Simulation summary

GeSi₂ (space group #164), (0001) biaxial strain, ε = -3% | PET-OMat-S (machine-learned potential) | E(ε) − E(0): 23.87 meV atom⁻¹ | mean in-plane stress σ∥ (positive = tensile): -6.215 GPa
VSnO2 (space group R-3m) | r²SCAN+rVV10 | ΔEf: -1.93 eV atom⁻¹